| Crystal | Space group | System | Theory | Remark | Surface energy [J/m2] | measured |
|---|---|---|---|---|---|---|
| rhombohedral Ir₃Co₄ | R3m | (112̄0) surface plane, 3.9 Å film | MACE-MPA-0 (machine-learned potential) | - | 2.53 | - |
| triclinic Nb₄Ru₅Ir | P1̄ | (001) surface plane, 12.2 Å film | GGA-PBEsol | - | 2.93 | - |
| orthorhombic LaZnAl | Imm2 | (100) surface plane, 9.2 Å film | r²SCAN | - | 1.17 | - |
| tetragonal HgS | P4₂/mnm | (110) surface plane, 12.7 Å film | r²SCAN | - | 0.24 | - |
| anatase TiO₂ | I4₁/amd | (110) surface plane, 5.3 Å film | r²SCAN | - | 1.21 | TiO2 (anatase, I41/amd): mean surface energy = 0.7 J/m² |
| monoclinic TaW₅ | C2/m | (100) surface plane, 19.0 Å film | HSE06 | doubtful: it includes the strain energy of another functional's geometry | 4.52 | - |
| Mo3Ag | Cmmm | (010) surface, 4.3 Å film | r2SCAN+rVV10 | - | 2.37 | - |
| tetragonal La₃ZnIn₂ | P4/mmm | (110) surface plane, 10.6 Å film | vdW-DF3-opt1 | doubtful: it includes the strain energy of another functional's geometry | 0.93 | - |
| orthorhombic Li₉BiSb₂ | Immm | (001) surface plane, 13.9 Å film | GGA-PBEsol | - | 0.60 | - |
| orthorhombic NpPt | Cmcm | (010) surface plane, 15.4 Å film | GGA-PBEsol | - | 1.24 | - |
| beta-TiCu₄ | - | (001) surface plane, 12.8 Å film | HSE06 | doubtful: it includes the strain energy of another functional's geometry | 1.83 | - |
| tetragonal BaCu₂Sb₂ | P4/nmm | (100) surface plane, 6.9 Å film | LDA | doubtful: it includes the strain energy of another functional's geometry | 0.79 | - |
| rhombohedral Ti₂CuAl₄ | R3m | (112̄0) surface plane, 5.6 Å film | WC | doubtful: it includes the strain energy of another functional's geometry | 1.54 | - |
| tetragonal MnFe₂PdNi₂ | P4mm | (110) surface plane, 3.7 Å film | r²SCAN | doubtful: it includes the strain energy of another functional's geometry | 1.98 | - |
| tetragonal Ti₅NbCo₄ | P4/mmm | (110) surface plane, 8.3 Å film | BEEF-vdW | doubtful: it includes the strain energy of another functional's geometry | 1.98 | - |
| LaN2 | Fm-3m | (110) surface, 4.1 Å film | GGA-PBEsol | - | -1.83 | - |
| orthorhombic MgLa₂ | Cmcm | (100) surface plane, 5.7 Å film | r²SCAN | - | 0.82 | - |
| Cu2GeSe2Te | Imm2 | (100) surface, 8.1 Å film | MACE-MPA-0 (machine-learned potential) | - | 0.27 | - |
| SrRh2Ga2 | Fddd | (010) surface, 7.8 Å film | GAM | - | 1.03 | - |
| tetragonal RhPt₂Zn₃ | P4/mmm | (110) surface plane, 10.7 Å film | r2SCAN+SOC | - | 1.63 | - |
| monoclinic Pd₅Au | C2/m | (010) surface plane, 16.6 Å film | PET-OMat-S (machine-learned potential) | - | 1.52 | - |
| cubic YRuRhSn | F4̄3m | (110) surface plane, 9.2 Å film | r²SCAN | - | 1.46 | - |
| tetragonal Ti₄CuBi₂ | I4/mcm | (101) surface plane, 10.9 Å film | r2SCAN+SOC | doubtful: it includes the strain energy of another functional's geometry | 1.43 | - |
| orthorhombic BaMg₂O₃ | Immm | (100) surface plane, 3.5 Å film | MACE-MPA-0 (machine-learned potential) | - | 0.95 | - |
| monoclinic In₃BiSe | P2₁/m | (100) surface plane, 13.0 Å film | GGA-PBEsol | - | 0.44 | - |
| triclinic Ba₂PN₃ | P1̄ | (001) surface plane, 12.5 Å film | HSE06 | - | 0.80 | - |
| Mg3Y3Ir2Au | P-62m | (10-10) surface, 6.4 Å film | GGA-PBEsol | - | 1.35 | - |
| YTi2Co2 | I4/mmm | (100) surface, 12.3 Å film | HSE06 | doubtful: it includes the strain energy of another functional's geometry | 1.86 | - |
| monoclinic FePdNi₄ | C2/m | (100) surface plane, 11.3 Å film | GGA-PBEsol | - | 2.59 | - |
| trigonal Mg₆RhAg₂ | P3̄m1 | (0001) surface plane, 8.7 Å film | GGA-PBEsol | - | 0.95 | - |
| tetragonal V₅WRu₄ | P4/mmm | (101) surface plane, 11.7 Å film | r2SCAN+SOC | doubtful: it includes the strain energy of another functional's geometry | 3.09 | - |
| orthorhombic BaIrIn₂ | Cmcm | (001) surface plane, 16.1 Å film | WC | doubtful: it includes the strain energy of another functional's geometry | 0.84 | - |